Simulation summary

HSE06 on r²SCAN+rVV10 geometries predicts that rock salt GaN with Mg on 8.33% of the cation sites and Ta on 4.17% of the cation sites (stress-free, one quasi-random Ga42Mg4Ta2N48 cell) (remark: the same calculation in r2SCAN+rVV10 missed its lab check) has an energy relative to the wurtzite-type (B4) structure of 772.9 meV per formula unit.
r²SCAN with semicore states gives an In atom (bonded to 5 O at 2.08 to 2.38 Å) in amorphous indium gallium zinc oxide with an atomic ratio of In:Ga:Zn = 5:1:6 (defect-free, melt-quenched sample 6) (remark: such values missed their lab check, which had only other elements; a learned potential made the glass) a C_Q (e²qQ/h) of ¹¹⁵In of 328 MHz.
PBEsol on r²SCAN geometries gives interstitial N (1.4 Å outside the electrode's outer plane that the polarization points towards; nearest its centre are N at 0.0 Å, Ti at 2.1 Å and Ti at 2.2 Å) in a stack of TiN(111)–Hf$_{0.5}$Zr$_{0.5}$O$_{2}$–TiN(111) sandwich structure with Hf$_{0.5}$Zr$_{0.5}$O$_{2}$ in the orthorhombic phase (remark: atoms' shifts narrowly missed their lab check; one small model of the interface; the stack's own moments are left out) a defect-induced N 1s core-level binding-energy shift without final-state effects, for an individual atom 3.0 Å from the defect centre of 0.01 eV, a mean initial-state N 1s core-level shift (CLS) in binding energy due to the defect for 2 atoms at 3.1 Å from its centre of 0.03 eV, an initial-state O 1s BE shift due to the defect for the atom with the lower of 2 distinct values 3.1 Å from its center of -0.07 eV, a defect-induced initial-state O 1s binding-energy shift for one atom 3.1 Å from the defect center (higher-valued of 2 site types at that distance) of 0.01 eV, a defect-induced initial-state O 1s binding-energy shift averaged over 2 atoms 3.3 Å from the defect center (lower-valued of 2 site types at that distance) of -0.07 eV and a defect-induced initial-state O 1s binding-energy shift for one atom 3.3 Å from the defect center (higher-valued of 2 site types at that distance) of 0.06 eV.
G0W0@ωB97X-D3(BJ)//ωB97X-D3(BJ) gives gaseous AlCl(SMe) (name: chloro(methanethiolato)aluminium) (remark: not checked against measurements) an electron binding energy of occupied level 7, numbered downward from the highest with degenerate levels taken together of 14.0 eV, an electron binding energy of occupied level 8, numbered downward from the highest with degenerate levels taken together of 14.4 eV, an electron binding energy of occupied level 9, numbered downward from the highest with degenerate levels taken together of 15.2 eV, an electron binding energy of occupied level 10, numbered downward from the highest with degenerate levels taken together of 15.4 eV, an electron binding energy of occupied level 11, numbered downward from the highest with degenerate levels taken together of 20.5 eV and an electron binding energy of occupied level 12, numbered downward from the highest with degenerate levels taken together of 24.2 eV.
r²SCAN predicts that a nearest-neighbor $\mathrm{Ge_{Al}}$–$\mathrm{V_{N}}$ pair in AlN (overall spin moment 1 μB when the defect charge is +1, 0 μB when it is 0) (remark: such energies were too low in their lab check) has a vertical photoluminescence energy for electron capture at charge +1 of 1.21 eV, a vertical optical ionization energy, electron to the conduction band, initial charge state 0 of 2.80 eV, a vertical emission energy for radiative hole capture at charge state 0 of 2.11 eV and a vertical photoionization energy for hole emission from charge state +1 of 3.70 eV.
r²SCAN ΔSCF on r²SCAN+rVV10 geometries gives a surface Si atom (bonded to 4 N; 0.6 Å below the adsorbate-free surface's top heavy atom) beside reacted MoF6 (split into F3Mo (on N) and 3 × F (on Si)) on bare (0001)-oriented β-Si$_{3}$N$_{4}$ surface (adsorbate coverage of 0.67 per nm²) (remark: its lab check passed, but had no case like this; the surface is metastable, as it has a lower form; other products may be lower) an E$_{B}$(Si 2p3/2) (adsorbate-free surface E$_{vac}$ = 0, calibrated to one experimental line) of 107.63 eV, a Si 2p3/2 binding energy shift relative to the substrate peak of 0.82 eV, a Si 2p3/2 BE shift from the substrate line (initial-state part only) of 1.12 eV and a final-state relaxation term in BE(Si 2p3/2) − BE(substrate Si 2p3/2) of -0.30 eV.
TASK on r²SCAN geometries predicts that Sn-doped InSb (F-43m, 2.3×10²⁰ cm⁻³, 1.56% of In sites substituted) (periodically repeated neutral impurity, at the pure host's r2SCAN+rVV10 lattice constants, SOC not included) (remark: the same calculation in HSE06 missed its lab check) has a calculated shift in bandgap energy from the undoped to the doped crystal (host-like band edges) of -0.053 eV.
r²SCAN+rVV10 predicts that a 6-layer stack of WS2 in AbA BcB CaC AbA BcB AbA stacking (sites lettered from the bottom, anions in capitals) (remark: not checked against measurements) has a change in average atomic-site electrostatic potential from layer 4 to layer 5 (numbered from the bottom up) of -54.9 mV, an electron transfer into layer 5 from the underlying layer 4 of 1.71 ×10¹² cm⁻², a change in average atomic-site electrostatic potential from layer 5 to layer 6 (numbered from the bottom up) of 45.9 mV and an electron transfer into layer 6 from the underlying layer 5 of -1.65 ×10¹² cm⁻².
rev-vdW-DF2 gives interstitial boron just below the aluminum-terminated (110) surface of Al$_{3}$Ti (B: 1.4 at./nm², strongest-binding site ≤ 2.15 Å deep) (remark: this method missed its lab check on pure metals) a solution energy of boron with respect to gaseous BH$_{3}$ less 3/2 H$_{2}$ (exothermic negative) of -0.56 eV and an energy relative to adsorbed B of -0.82 eV.
finite-field PBEsol predicts that those unreacted O-H bonds that were held in place (3 per cell) around the step O-H* + SiH3(NSi2H6) → O-SiH3* + disilazane on hydroxylated ($\bar{1}$11) face of monoclinic-phase HfO$_{2}$ with singly coordinated OH at 2.3 nm⁻² and bridging OH at 2.3 nm⁻² (cell area 1.3 nm²) (remark: not checked against measurements; each bond is taken as a local mode) has a sum of the infrared intensities of their stretching vibrations before the step, for light polarized along the surface normal of 62 km/mol.
r²SCAN on r²SCAN+rVV10 geometries predicts that a surface Cu atom (bonded to H and 7 Cu; 0.1 Å above the adsorbate-free surface's top heavy atom) beside the adsorbed product of the step SiH4 → SiH3* + H* on adsorbate-free Cu(110) (adsorbate coverage of 0.93 per nm²) (remark: the product may have lower forms) has a net Bader charge of the copper atom in the ground state of 0.12 e and a Bader charge of Cu with the core hole (hole charge included) of 0.59 e.
r²SCAN predicts that an O atom (bonded to 3 In and 1 Ga; 3.12 Å from the defect) at an O vacancy holding one H (charge +1; as H on metal; the missing O was bonded to 4 In; nearest metals In at 2.0 Å, In at 2.3 Å, In at 2.4 Å, In at 2.5 Å and In at 3.3 Å) in amorphous In-Ga mixed oxide with a molar In-to-Ga ratio of 2:1 (remark: such values missed their lab check; a learned potential made the glass; includes a lasting rearrangement of the glass; the sign means little, as η is near 1) has a ¹⁷O quadrupole coupling constant (C_Q) of -2.20 MHz and an EFG asymmetry parameter η of 0.94.
G0W0@ωB97X-D3(BJ)//ωB97X-D3(BJ) gives gaseous TiCl3(OEt) (name: trichloro(ethoxo)titanium) (remark: not checked against measurements) an electron binding energy of occupied level 7, numbered downward from the highest with degenerate levels taken together of 13.4 eV, an electron binding energy of occupied level 8, numbered downward from the highest with degenerate levels taken together of 14.2 eV, an electron binding energy of occupied level 9, numbered downward from the highest with degenerate levels taken together of 14.4 eV, an electron binding energy of occupied level 10, numbered downward from the highest with degenerate levels taken together of 15.5 eV, an electron binding energy of occupied level 11, numbered downward from the highest with degenerate levels taken together of 17.0 eV and an electron binding energy of occupied level 12, numbered downward from the highest with degenerate levels taken together of 17.1 eV.
HSE gives N-vacancy defect near the interface between Si$_{3}$N$_{4}$ and Si(001) (a-Si$_{3}$N$_{4}$ side, 2.3 Å from interface 2, site with 3 Si nearest neighbors) (remark: one site in one model; the carrier is trapped on other atoms nearby; its rebonding leaves an atom further out short of a bond) a largest Hirshfeld-projected spin on any one atom, an Si atom, charge state 0 of 0.37 μ_B.
HSE06 on r²SCAN geometries predicts that one additional Ga atom in an amorphous SiOₓ network with x = 1.75 (Fermi energy at midgap) (remark: not checked against measurements; the glass is a bond-switching model) has a preferred charge state of 1 e.
DD-PBE0 on HSE06 geometries gives a nearest-neighbor $\mathrm{Hf_{Si}}$–$\mathrm{Zr_{Si}}$ pair in alpha-quartz SiO$_{2}$ (charge -1, spin 1/2, about C1 symmetry, nucleus: Zr with 4 O at 1.97 to 2.00 Å, part of the defect and with the most spin) (remark: not checked against measurements; a lower, rearranged state exists; the sign means little, as η is near 1) a ⁹¹Zr nuclear quadrupole coupling constant (NQCC) of 57.9 MHz.